PBEsol+D3(BJ) run on Rb2K2AgAuP2 (C2), 1 + 1 superlattice (remark: doubtful: it includes the strain energy of another functional's geometry) finished: formation energy per atom = -0.4 eV atom⁻¹
MACE-MPA-0 (machine-learned potential) run on CuNiO2 (Pmmm), 3 + 3 superlattice finished: modulus of rigidity (Hill average) = 31.84 GPa, aggregate Young's modulus Y (VRH) = 87.03 GPa, Poisson's ratio (Voigt–Reuss–Hill average) = 0.367, longitudinal sound velocity vl (polycrystalline) = 5.112 km s⁻¹, S-wave velocity of the polycrystalline material = 2.346 km s⁻¹, θD^el = 353.2 K
MS-PBEl run on hexagonal Ti2Ir2SiGe (P-6m2, no. 187) finished: calculated energy gap = 0.0 eV
HSE12s run on Te2Se, free-standing 2D crystal, parallel-stacked bilayer, Te on top of Te (remark: doubtful: a label or description may not fit the structure that was computed) finished: ionization energy = 5.9 eV
HSE06 run on tetragonal Fe2MnPt2Ni (P4mm, no. 99) (remark: not the ground state) finished: magnetic moment = 2.0 Bohr magnetons per atom
PET-MAD-S 1.6 (machine-learned potential) run on rhombohedral BaCa2Zn2CdIn (R-3m, no. 166), superlattice with 2/2 periodicity finished: formation energy per atom = -0.3 eV atom⁻¹
PBEsol+D3(BJ) run on rhombohedral HgCdSSe (R3m, no. 160) (remark: doubtful: it includes the strain energy of another functional's geometry) finished: formation energy per atom = -0.4 eV atom⁻¹
vdW-DF-cx run on trigonal Ir3PtNi2 (P3m1, no. 156) finished: magnetic moment = 0.2 Bohr magnetons per atom
PBEsol run on orthorhombic Ti2FeCoNi2GaAl (Pmm2, no. 25), superlattice with 1/1 periodicity finished: volume per atom = 12 A^3/atom
PBEsol+D3(BJ) run on orthorhombic Ba2Ca2Mg3Cd (Fmmm, no. 69), superlattice with 1/1 periodicity (remark: doubtful: it includes the strain energy of another functional's geometry) finished: formation energy per atom = -0.1 eV atom⁻¹
PET-OMat-S (machine-learned potential) run on monoclinic Nb2IrPtSi2 (P2_1/c, no. 14), superlattice with 2/2 periodicity finished: volume per atom = 15 A^3/atom
r2SCAN+D3(BJ) run on TaSe2, sheet, two layers, parallel, Se over Ta finished: cell parameter a = 3.487 Å, mean nearest-neighbour (NN) spacing = 2.591 Å, thickness t measured between outermost atomic centres = 9.679 Å, centre-to-centre interlayer spacing = 6.412 Å